Crystal	Symmetry	System	Method	Result
IrMnCrSi	F-43m	(110) surface plane, film 6.2 angstroms in thickness	r²SCAN	electronic DOS in a window of about ±0.2 eV centered on the Fermi energy 0.561 states/eV per atom; spin polarization near the Fermi level 51.40 %; largest local spin magnetic moment μ_spin 3.819 Bohr magnetons
Tl4CsI5	Immm	(001) surface plane, film 12.5 angstroms in thickness	r²SCAN	IP 5.47 eV